DFT results

formula & symmetry & functional & energy relative to the composition-weighted average of In2Ga2As3Sb and Al2Ga2As3Sb in their Amm2 forms [meV/atom] \\
\hline
ordered Al0.25In0.25Ga0.5As0.75Sb0.25 & Amm2, no. 38 & r2SCAN+SOC & 27.08 \\